Simulation summary

At the HSE06 ΔSCF level, an O atom (bonded to 2 Ga at 1.79 to 2.01 Å and 1 Zn at 1.95 Å; 3.5 Å from the defect's centre; 1.5 Å into the amorphous In3GaZn2O8 from the interface) at an O vacancy (charge +2; 0.1 Å into the amorphous In3GaZn2O8 from the interface) in a stack of amorphous Al2O3/amorphous In3GaZn2O8 heterostructure (remark: atoms' shifts narrowly missed their lab check; one small model of the interface; includes a wider rearrangement of the stack; atoms move off their sites) shows an O 1s binding energy shift relative to the average inside the defect-free amorphous In3GaZn2O8 of 0.61 eV. At the PBEsol (partly with r2SCAN force constants) + T-matrix and Boltzmann transport level, S_Si in diamond cubic Si ([defect] = 1×10²⁰ cm⁻³, q = +2, ignoring scattering from mobile carriers) (remark: the same calculation in r2SCAN missed its lab check on dopants that give free carriers; from a small supercell, whose images affect the defect strongly) shows a phonon heat conductivity at a temperature of 200 K of 176 W/m·K, a phonon heat conductivity at a temperature of 400 K of 76.6 W/m·K and a phonon heat conductivity at a temperature of 600 K of 48.9 W/m·K.